First-principles data

- Zn2GeO4 in R-3, temperature: 300: Boltzmann equation in the hybrid HSE06 average κ_L at 300 K (HSE06, BTE) 6.73 W m-1 K-1, smallest eigenvalue of κ_lat (HSE06, phonon BTE, T = 300 K) 5.06 W m-1 K-1, ratio of κ_L along the most conductive direction to that along the least conductive at 300 K (Boltzmann transport, HSE06) 1.99, mean frequency-normalised phonon linewidth at 300 K from HSE06 Boltzmann transport 1.39 %
- ordered In0.25Ga0.75Sb in I-42m: r2SCAN net spin moment 0.00 μ_B/atom
- Mn4Ni3As4 in P-43m: phonons alone in PBEsol, with the spins held in order, at 300 K resistivity due to electron-phonon scattering at 300 K 37.90 μΩ-cm, electronic mean free path ℓ (300 K, phonon scattering only) 4.3 nm
- titanium(III) oxyfluoride (TiOF) in P4/mmm: r2SCAN ΔH_f -3.38 eV/atom
- stannous telluride (SnTe) in R3m: r2SCAN net spin moment 0.00 μ_B/atom
- SrCuO3 in Pm-3m: r2SCAN shear modulus μ 75 GPa, modulus of elasticity in tension 192 GPa
- 1T-molybdenum(IV) telluride: vdW-DF-cx density 7.82 g/cm³, formation energy ΔE_cp relative to the most competing phases 174 meV atom⁻¹, DOS at E_F 0.35 per eV per atom; vs experiment: MoTe2 (P63/mmc): density = 7.7 g/cm³
- trirutile zinc antimonate: perturbation theory (r2SCAN) electronic contribution to the dielectric constant as entered in AMSET 4.2
- BiPd3Te2 in P63/mmc, (10-13) surface: r2SCAN+rVV10 surface energy 0.77 J m-2
- NaNbO3 in R3c: r2SCAN+rVV10 K_0 126 GPa; vs experiment: NaNbO3 (Pbcm): bulk modulus = 157.5 GPa (298 K)
- Ni3PtSi4 in P2_1/m: r2SCAN density 7.89 g/cm³, formation energy ΔE_cp relative to the most competing phases 6 meV atom⁻¹, E_coh per atom 5.32 eV/atom, DOS at E_F 0.27 per eV per atom
- Sr4Al6WO16 in I-4: r2SCAN ΔH_f -3.23 eV/atom
- BaCdZnAs2 in Pnma, wavelength: 940, thickness: 600, diameter: 5, bias: 1.2, gap: HSE06, bands: hse06: AMSET (on HSE06's bands) electron drift mobility in the photodiode 69.5 cm²/Vs, photodiode hole mobility μ_h 55.4 cm²/Vs
- Al3BC in P3m1: r2SCAN density 2.80 g/cm³, formation energy ΔE_cp relative to the most competing phases 263 meV atom⁻¹, E_coh per atom 4.85 eV/atom, DOS at E_F 0.07 per eV per atom
- magnesium gallium selenide (MgGa2Se4) in R-3m: r2SCAN+rVV10 ΔH_f -0.91 eV/atom
- cubic trizirconium tetranitride, start: r²SCAN, carriers: electrons: G0W0 from r2SCAN m_e* (G0W0, lightest direction) 0.43 m0, electron effective mass m* from one-shot GW along the axis of largest mass 0.43 m0, assured conduction-band density of states effective mass in the G0W0 approximation 0.68 m0, G₀W₀ conduction-band complexity factor 1.9, assured G₀W₀ conduction-band complexity factor 1.9